Computed values

[DFT-PBEsol] S7 Se1 Sn2 Zr2 (space group P3m1): direction-averaged hole mass mh (harmonic mean) = 0.294 m_e
[HLE16] Cu1 Hf1 Li1 S4 Zn1 (space group P222), under uniaxial strain of -1% in the [010] direction: direction-averaged hole mass mh (harmonic mean) = 2.240 m_e
[rev-vdW-DF2] Al3 Ga5 Se5 Te3 (space group P3m1): direction-averaged hole mass mh (harmonic mean) = 0.297 m_e
[DFT-PBEsol] silver calcium gallium telluride (AgCa₂GaTe₄) (space group I-42m): direction-averaged hole mass mh (harmonic mean) = 1.539 m_e
[DFT-HSE06] 3R-ScCuO₂ (remark: doubtful): direction-averaged hole mass mh (harmonic mean) = 3.487 m_e
[DFT-r2SCAN] Ge3 N8 Si3 (space group R3), under uniaxial strain of -3% in the [0001] direction: direction-averaged hole mass mh (harmonic mean) = 1.283 m_e, strain energy = 13.81 meV atom⁻¹, axial stress under uniaxial loading (tensile positive) = -14.22 GPa
[AM05] hafnon (HfSiO₄), under uniaxial strain of +1% in the [001] direction: direction-averaged hole mass mh (harmonic mean) = 2.256 m_e, strain energy = 1.224 meV atom⁻¹, axial stress under uniaxial loading (tensile positive) = 3.827 GPa
[DFT-r2SCAN] lanthanum zinc platinum oxide (La₂ZnPtO₆) (space group C2/m): direction-averaged hole mass mh (harmonic mean) = 1.785 m_e, energy relative to the P21/c phase = 14.01 meV atom⁻¹
[DFT (LDA)] KAlO2 (space group Pbca) (remark: doubtful): direction-averaged hole mass mh (harmonic mean) = 3.256 m_e
[DFT-r2SCAN] Ga7AlN8 (space group Cm), at 4 GPa: direction-averaged hole mass mh (harmonic mean) = 0.583 m_e
[DFT (LDA)] zinc-blende BeSe (space group F-43m), -3% biaxial strain in the (111) plane, other dimensions held: direction-averaged hole mass mh (harmonic mean) = 0.338 m_e
[DFT-r2SCAN] Na2ZnBr2I2 (space group P1) (remark: doubtful): direction-averaged hole mass mh (harmonic mean) = 1.585 m_e
[EV93] potassium gallium bromide (KGaBr₆) (space group P1), fixed RbGaBr₆ cell (remark: doubtful): direction-averaged hole mass mh (harmonic mean) = 3.699 m_e
[DFT-PBEsol] magnesium zinc selenide (MgZnSe₂) (space group R3m), under biaxial strain of +2.4% in the (10-10) plane, other dimensions fixed: direction-averaged hole mass mh (harmonic mean) = 0.323 m_e, strain energy = 10.56 meV atom⁻¹, average of the two in-plane principal stresses (tension taken as positive) = 2.772 GPa
[MGGAC] Al2 Ca2 Se3 Te2 (space group P-3m1): direction-averaged hole mass mh (harmonic mean) = 0.748 m_e
[SOGGA] Cd1 Cl1 Sb1 Te2 (space group C2/m): direction-averaged hole mass mh (harmonic mean) = 0.603 m_e
[DFT-PBEsol] F1 N1 Th1 (space group R-3m): direction-averaged hole mass mh (harmonic mean) = 1.108 m_e, isotropic shear modulus μ (Hill approximation) = 66.22 GPa, Hill-averaged Young's modulus = 172.7 GPa, elastic modulus C11 = 251.2 GPa, elastic modulus C12 = 118.8 GPa
[TASK] C3 Ge2 In1 N1 Si1 (space group Pm), fixed GaSiGe₂C₃N cell: direction-averaged hole mass mh (harmonic mean) = 0.567 m_e
[DFT-r2SCAN] potassium palladium sulfide (K₂PdS₂) (space group Cmc2₁) (remark: doubtful): direction-averaged hole mass mh (harmonic mean) = 1.577 m_e
[r²SCAN+D3(BJ)] C2H6Hg (space group P21/c) (remark: doubtful): direction-averaged hole mass mh (harmonic mean) = 1.947 m_e
[GAM] As4 Cs1 N3 O6 (space group P6/mmm): direction-averaged hole mass mh (harmonic mean) = 2.885 m_e
[DFT-PBEsol] mercury cadmium sulfide (Hg₂Cd₅S₇) (space group I-4m2): direction-averaged hole mass mh (harmonic mean) = 0.208 m_e, isotropic shear modulus μ (Hill approximation) = 17.14 GPa, Hill-averaged Young's modulus = 47.01 GPa, elastic modulus C11 = 90.20 GPa, elastic modulus C12 = 38.54 GPa
[mBJ] As3 Cd1 Cs1 O6 (space group R3) (remark: doubtful): direction-averaged hole mass mh (harmonic mean) = 1.229 m_e
[rev-vdW-DF2] zirconium hafnium oxide (Zr₃HfO₈) (space group Pmm2), strained +4.5% in shear between [100] and [010] (remark: doubtful): direction-averaged hole mass mh (harmonic mean) = 1.118 m_e
[MS2] Ga4TeSeS2, sheet, +1.5% uniaxial strain along a shortest lattice vector: direction-averaged hole mass mh (harmonic mean) = 0.236 m_e
[rVV10] C₆H₅IN₂ (space group P-1), under an applied pressure of 4 GPa (remark: doubtful): direction-averaged hole mass mh (harmonic mean) = 3.224 m_e
[DFT-PBEsol] lanthanum zirconium oxide (La₂Zr₂O₇) (space group Fd-3m), (111) in-plane biaxial strain of -1.2% (remark: doubtful): direction-averaged hole mass mh (harmonic mean) = 0.803 m_e
[r²SCAN+D3(BJ)] Ag1 Bi2 Cu1 O2 S2 (space group P-4m2): direction-averaged hole mass mh (harmonic mean) = 0.604 m_e, median ħω of optical transitions = 4.642 eV
[rVV10] C₅H₅FAtN (space group P2₁/m) (remark: doubtful): direction-averaged hole mass mh (harmonic mean) = 1.876 m_e
[SCAN+rVV10] Li2SnGeS4 (space group Cm), -1% biaxial strain in the (100) plane (remark: doubtful): direction-averaged hole mass mh (harmonic mean) = 0.630 m_e
[r²SCAN+D3(BJ)] S (space group Pnnm): direction-averaged hole mass mh (harmonic mean) = 1.134 m_e
[DFT-r2SCAN] C₁₂H₁₂N₂Te₂ (space group P-1), under an applied pressure of 1 GPa: direction-averaged hole mass mh (harmonic mean) = 1.059 m_e